Simulation summary

Formula  Space group  System  Method  Remark  Result
zinc-blende InP  -  Be-for-In substitution paired with P on the In site, charge-state-specific ground-state geometry  DD-r2SCAN  -  ΔV_rel (q = +1, EF = EV) -38.0 Å3; Ω_rel for q = +1 with EF at the conduction-band minimum -24.0 Å3; (dE_f/dε_∥)_min over orientations, (001) biaxial strain, tension positive, q = +1, EF = E_VBM 152 meV/%; (dE_f/dε_∥)_max over orientations, (001) biaxial strain, tension positive, q = +1, EF = E_VBM 157 meV/%; dE_f/dε for uniaxial stress ∥ [110] (ε > 0 in tension, q = +1, EF = E_VBM, min. over orientations) 70 meV/%; upper limit over orientations of the formation energy vs. tensile strain slope, uniaxial stress along [110], charge +1, Fermi energy at the valence band edge 83 meV/%
polar orthorhombic (Pca21) ZrO2 with Si on 3.12% of the cation sites and Ti on 3.12% of the cation sites  -  stress-free, one quasi-random Zr30SiTiO64 cell, single domain, axis 1 the long one and 3 along the polarization as counted from fluorite  r²SCAN  not checked against measurements; the polar phase is strongly distorted  piezoelectric charge constant d31 -0.4 pm/V; piezoelectric charge constant d32 -4.5 pm/V; piezoelectric charge constant d15 -4.5 pm/V; piezoelectric charge constant d24 19.6 pm/V
gaseous SbCl2(NHtBu)  -  name: (tert-butylamido)dichloroantimony  binary-encounter-Bethe (BEB) theory on Hartree-Fock orbitals with an ωB97M-V threshold  not checked against measurements  total electron-impact ionization cross section at 70 eV 22.5 Å²; total electron-impact ionization cross section at 100 eV 21.7 Å²; total electron-impact ionization cross section at 200 eV 17.0 Å²; total electron-impact ionization cross section at 500 eV 9.84 Å²; total electron-impact ionization cross section at 1000 eV 5.92 Å²
hexagonal GaN (P63mc) with Sn substituting for 6.25% of the N atoms (2.7×10²¹ cm⁻³)  -  periodically repeated neutral dopants, lattice constants fixed at the undoped r2SCAN values, no SOC  LAK on r2SCAN geometries  not checked against measurements  calculated mean energy of the lowest majority-channel dopant-induced gap band relative to the valence-band maximum 0.89 eV; calculated lower band edge of the lowest impurity band in the majority-spin channel inside the gap, above the valence-band top 0.24 eV; calculated upper edge of the lowest majority-spin in-gap impurity band above the VBM 1.29 eV; degree of filling of the lowest majority-spin impurity band in the forbidden gap 100 %; tin share of the lowest majority-spin impurity-derived band in the band gap 36 %; fraction on the neighbours of Sn of the lowest majority-spin impurity band in the gap 30 %
FE Hf0.5Zr0.5O2(111) (Pca2_1) between (111)-oriented platinum plates with no voltage across them  -  8 cation layers thick, ordered alloy, fcc Pt strained to match the film, abrupt interfaces, single domain, polarization relative to cubic fluorite  TASK on r2SCAN+rVV10 geometries  the same calculation in HSE06 missed its lab check; an electrode reconstructed  electron Schottky barrier height with polarization pointing away from the interface 2.89 eV; electron barrier Φe at the interface with positive bound polarization charge 2.85 eV; hole barrier Φh at the interface with negative bound polarization charge 2.42 eV; p-type SBH (polarization into the interface) 2.47 eV
a-SiO2 (4.1 OH/nm²)  -  I atom (in GeI2; bonded to Ge; one of 2 alike) of the adsorbed product of the step O-H* + O-GeI3* → (O)2GeI2* + HI (earlier: GeI4 binds at O-H and loses I as HI), at a coverage of 0.69/nm²  r2SCAN ΔSCF on r2SCAN+rVV10 geometries  its lab check passed, but had no case like this; one small patch, and a learned potential made the glass; the surface is metastable, as it has a lower form; the product may have lower forms  I 3d5/2 core-level binding energy (CLBE, from the surface's pre-adsorption vacuum level, aligned to one measured peak) 626.52 eV
a-In–Ga–Zn–O with cation ratio In:Ga:Zn = 2:3:1  -  Ga atom (bonded to 4 O at 1.84 to 1.88 Å), undefected host, quenched structure no. 8  r²SCAN  such values missed their lab check; a learned potential made the glass  ⁷¹Ga quadrupole coupling constant (C_Q) 11.4 MHz; electric-field-gradient (EFG) asymmetry η 0.68
gas-phase reaction of Ru(dmbd)(CO)2 with HF yielding RuH(dmbd)F(CO)2 via oxidative addition  -  dmbd: 2,3-dimethylbutadiene  ωB97M-V//ωB97X-D3(BJ)  -  Eckart tunnelling factor κ at 100 °C for the highest TS 2.3; Eckart tunnelling factor κ at 200 °C for the highest TS 1.6; Eckart tunnelling factor κ at 300 °C for the highest TS 1.4; Eckart tunnelling factor κ at 400 °C for the highest TS 1.3
CH3CH2OH(ads) → CH2CH2OH(ads) + H(ads) on Rh(111) at a CH2CHCH2 precoverage of 3.0 nm⁻²  -  lateral cell area: 1.01 nm²  RPBE//rev-vdW-DF2  not checked against measurements  reaction energy relative to isolated adsorbed species, without coadsorbate interactions 0.73 eV
first transition state in the aqueous cleavage of the Si-O bond of Si(CH3)2F-OSiH3 (a cluster model of a low-k organosilicate) by water (helped by H3PO4)  -  3 further explicit waters, etchant at 1 mol/L, associative path; at this point: Si-O forms  ωB97M-V/SMD//B3LYP-D4  -  Si–O(leaving group) Wiberg bond index 0.67; intrinsic atomic orbital (IAO) charge on the Si center 1.72 e; IAO charge on the leaving O -0.98 e; Wiberg index of the developing Si···O bond 0.21
solid Ir2(cod)2Cl2  -  crystal type: molecular, space group: Pbca, formula units per cell: 8  rev-vdW-DF2  -  crystal density 2.729 g cm⁻³; minimum cell length 13.295 Å; second-largest lattice constant 15.177 Å; largest lattice constant 16.206 Å
clean (0001) surface of cobalt  -  C atom (in C4O4W; bonded to O and W; one of 3 alike) of the adsorbed product of the step W(CO)5* → W(CO)4* + CO* (earlier: W(CO)6 dissociates at its bond to CO), at a coverage of 1.19/nm²  r2SCAN+rVV10  the product may have lower forms  C-O bond distance 1.14 Å; C-W bond distance 2.01 Å; z − z(top heavy atom of the adsorbate-free surface) 4.0 Å
InAl7N8  Cm  Pd-for-Al substitution, ordered alloy, Wyckoff position 2a, coordinated by 4 N at an average distance of 1.91 Å  r2SCAN with HSE06 band edges  a charge may not be stable  highest stable defect charge state 2 e
amorphous In-Zn oxide (In:Zn = 1:2)  -  14 non-hydroxyl O atoms (those within 4 Å of the defect) at interstitial H (charge +1; as a hydroxyl; nearest metals Zn at 2.5 Å, Zn at 2.5 Å, Zn at 2.7 Å, Zn at 2.7 Å and In at 2.8 Å)  r²SCAN  not checked against measurements; a learned potential made the glass; without the cell's charged background, about 0.2 eV higher per unit of positive charge  mean initial-state chemical shift in O 1s binding energy with respect to the same sites in the defect-free host 0.06 eV
beta-Ga2O3  -  Be-for-Ga substitution paired with a Ca-for-Ga substitution, charge -1, spin 1/2, on the Ga site with 4 O at a mean 1.84 Å and the Ga site with 6 O at a mean 2.00 Å, about C1 symmetry, nucleus: Ga with 6 O at 1.92 to 2.06 Å, 2.06 Å from the atom with the most spin  DD-PBE0 on HSE06 geometries  the isotropic part lacks core polarization  ⁶⁹Ga isotropic hyperfine coupling -47.6 MHz; b(⁶⁹Ga) (axial hf term, A∥ = a + 2b) 0.43 MHz
a shorted capacitor of polar (Pca21) Hf0.5Zr0.5O2 (001) between O-ended RuO2(100) electrodes  -  8 cation planes thick, ordered alloy, rutile RuO2 strained to fit the film, abrupt single-domain model, polarization counted from cubic fluorite, with 1/2 H added for each outermost cation at its top interface, polarized away from the top interface  TASK on r2SCAN+rVV10 geometries  the same calculation in HSE06 missed its lab check; sensitive to spin  electron Schottky barrier height with polarization pointing away from the interface 3.64 eV; electron barrier Φe at the interface with positive bound polarization charge 2.42 eV; hole barrier Φh at the interface with negative bound polarization charge 1.68 eV; p-type SBH (polarization into the interface) 2.90 eV
gas-phase ligand-exchange reaction SiH(OCH3)3 + BH3 → SiH2(OCH3)2 + BH2OCH3  -  -  ωB97X-D3(BJ)  -  entropy of reaction at 298 K and 1 bar 10.7 J/(mol K); ZPE correction to ΔH_rxn 7.7 kJ mol⁻¹
Ru  P63/mmc  randomly distributed substitutional I on Ru sites, N_defects/N_sites = 3.1/100  r2SCAN on PBEsol geometries  -  N(EF) 0.79 states/(eV atom)
a-InZnO (In:Zn = 1:1)  -  In atom (bonded to 5 O; 3.79 Å from the defect) at an O vacancy holding one H (charge -1; as H on metal; the missing O was bonded to 1 In and 2 Zn; nearest metals Zn at 1.7 Å, Zn at 1.9 Å, In at 2.1 Å, Zn at 3.3 Å and Zn at 3.5 Å)  r²SCAN  not checked against measurements; a learned potential made the glass; it may ionize in a larger cell; metals trap two of the electrons, and in HSE06 such forms are almost never as stable as charge +1; without the cell's charged background, about 0.2 eV higher per unit of positive charge; with the core hole its sign may differ  initial-state contribution to the In 1s binding energy shift from the average over In atoms in the defect-free film 0.19 eV; initial-state ΔBE(In 1s) vs. the same atom without the defect 0.04 eV
reconstructed clean monoclinic HfO2(001) after O → 2 F replacement at a density of 8.5 per nm²  -  recoil ejection of HfF from the surface, 6.349 eV recoil of HfF as a whole along the outward surface normal, 1 Hf-O and 5 Hf-F bonds to the surface, Hf 1.57 Å below the highest atom, 1.06 nm² cell, 0 K, single trajectory, departing fragment = kicked atoms plus any ligands still attached, minus any atoms that broke away  r2SCAN molecular dynamics  may be off, as the trajectory didn't conserve energy well  Δz of the departing fragment at 310.56 fs 3.51 Å; Δz of the departing fragment at 391.56 fs 4.00 Å
the W vacancy on Si/W-terminated C11b WSi2(110)  -  ideal cut  r2SCAN + transition-state theory with r2SCAN vibrations  this method missed its lab check on pure metals' adatoms; this ideal face wouldn't be stable in equilibrium  log10 D of the defect itself, not weighted by its concentration, in cm²/s at 300 °C along [-110] -19.9
diamond cubic Si  Fd-3m  substitutional N paired with substitutional Zn, N↑ − N↓ equivalent to 1 μB at q = 0 and 0 μB at q = -1  HSE  -  transition level ε(0/−1) measured from the VBM 0.26 eV; transition level ε(0/−1) measured down from the CBM 0.88 eV
silicon and cerium co-doped HfO2, monoclinic P21/c polymorph, 3.12% and 3.12% of cation sites respectively  -  σ = 0, single SQS configuration, Hf30SiCeO64  LDA  not checked against measurements  relative energy with respect to the ferroelectric Pca2_1 phase -40.4 meV per formula unit
a-GaZnO (Ga:Zn = 2:1)  -  O atom (bonded to 2 Ga and 1 Zn; to 3 Ga and 1 Zn without the defect; 2.83 Å from the defect) at interstitial H (charge -1; as a hydroxyl; nearest metals Zn at 2.3 Å, Ga at 2.4 Å, Ga at 2.5 Å, Ga at 2.7 Å and Ga at 2.8 Å)  HSE06 on r2SCAN geometries  such values missed their lab check; a learned potential made the glass; metals trap two of the electrons; includes a lasting rearrangement of the glass  oxygen-17 quadrupolar coupling C_Q 5.71 MHz